Computed values

monoclinic Sm$_{2}$OS$_{2}$ (P2$_{1}$/c) was studied in r2SCAN meta-GGA (remark: 4f levels left out), where its pressure derivative of the band gap equals -16.4 meV/GPa, its theoretical band-gap deformation potential dE_g/d ln V equals 1.51 eV and its modulus of hydrostatic compression equals 92.2 GPa.
orthorhombic Ru$_{2}$DySiC (Cmcm) was studied in r2SCAN meta-GGA, where its occupied C 2p band centre relative to E$_{F}$ equals -4.40 eV.
CsSnAsBr6 (P312) was studied in HSE06 hybrid DFT, where its theoretical band gap equals 3.01 eV.
Within r2SCAN meta-GGA, monoclinic MgAgF$_{4}$ (P2$_{1}$/c) is found to have a mean net atomic charge of Ag from Bader analysis of 1.30 e, a mean net atomic charge of Mg from Bader analysis of 1.80 e and a mean net atomic charge of F from Bader analysis of -0.78 e.